First-principles data

When a pair of neutral K and Sb atoms in vacuum (lowest-energy state found, classical scattering from the repulsive branch, as a function of c.m. collision energy) is calculated with scalar-relativistic PBE0 (remark: not checked against measurements), the diffusion cross-section Q⁽¹⁾ at E = 100 eV is 4.78 Å², the diffusion cross-section Q⁽¹⁾ at E = 300 eV is 2.81 Å², the diffusion cross-section Q⁽¹⁾ at E = 1000 eV is 1.42 Å² and the diffusion cross-section Q⁽¹⁾ at E = 3000 eV is 0.699 Å².